When diffusion of niobium in bulk rhodium is calculated with r2SCAN (remark: this method missed its lab check), the energy of substitutional Nb relative to the lowest-energy Nb configuration there is 0.00 eV and the energy of the Nb–vacancy complex on Rh sites above the most stable Nb configuration there is 1.70 eV. We ran r2SCAN on Nb diffusion along the Σ7 (21-30)[0001] symmetric tilt grain boundary in hcp Ru (remark: this method missed its lab check) and found that its energy of substitutional Nb relative to the lowest-energy Nb configuration there is 0.00 eV, its energy of the Nb–vacancy complex on Ru sites above the most stable Nb configuration there is 1.25 eV and its energy difference between the Nb interstitial or interstitialcy and the most stable state of Nb there is 1.10 eV.